DFT results

Formula	Symmetry	Theory	Result
Ba2Sb	I4/mmm, tetragonal	r²SCAN+rVV10, from the optical spectrum	intraband plasma energy ħω_p 2.07 eV
MnSbS2Cl	Pnma, orthorhombic	r²SCAN+rVV10	total magnetic moment per atom 0.00 μB per atom
RbY(TeO3)2	Pnma, orthorhombic	DFT-r2SCAN	total magnetic moment per atom 0.00 μB per atom
Hf2O(PO4)2	Cmce, orthorhombic	DFT-r2SCAN	static dielectric constant ε0 9.9